Calculated properties

According to DFT-HSE06, V_Sn in monoclinic Mg2Sn2As3P (C2, #5) (remark: further charges may be stable) has a (2+/1+) CTL above the VBM of 0.29 eV, a (2+/1+) CTL below the CBM of 1.19 eV, a (1+/0) CTL above the VBM of 0.34 eV and a (1+/0) CTL below the CBM of 1.14 eV.

According to r²SCAN+rVV10, a monoclinic SnC2O4(20-3) slab (C2/c, #15) (outermost layer O, subsurface C) has an E_vac − EF of 3.98 eV.

At the DFT-r2SCAN level, a tetragonal Cu2InAlS4(102) slab (I-42m, #121) (outermost layer S, subsurface Cu2InAlS2) shows an isotropic surface stress f (tensile positive) of 0.2 N/m.

At the DFT-r2SCAN level, a cubic Laves phase YFe2(111) slab (outermost layer a half layer of Fe, subsurface Y) shows an isotropic surface stress f (tensile positive) of 2.4 N/m.

According to DFT-r2SCAN, a rhombohedral Sc4AgGaAl2(10-11) slab (R-3m, #166) (outermost layer a half layer of Ag, subsurface Sc) has an isotropic surface stress f (tensile positive) of 1.6 N/m.

At the r²SCAN+U level, a monoclinic BaMn2Si2O7(110) slab (C2/c, #15) (outermost layer O, subsurface O and O, from the bulk band edges) shows a VBM depth below vacuum of 5.39 eV.

At the r²SCAN with HSE06 band edges level, V_Si in β-Lu2Si2O7 shows an E_ZPL (electron capture, initial charge -1) of 3.48 eV, a lattice relaxation energy for electron capture by the -1 charge state of 1.62 eV, an average phonon energy ⟨ħω⟩ for electron trapping at a defect of charge -1 of 87 meV, a classical barrier for electron capture by multiphonon emission at a center of charge -1 of 0.53 eV, an emission peak energy for radiative electron capture in charge state -1 of 1.86 eV and a FWHM at 300 K of the luminescence from electron capture by a centre of charge -1 of 0.91 eV.

According to r²SCAN+rVV10 with HSE06 band edges, Te_i in B1 PbTe (growth conditions most conducive to defect formation) (remark: further charges may be stable) has a defect formation energy at the valence band maximum (q = +2) of 1.74 eV, a defect formation energy at the valence band maximum (q = +1) of 1.96 eV, a defect formation energy at the valence band maximum (q = 0) of 2.12 eV and a defect formation energy at the valence band maximum (q = -2) of 4.64 eV.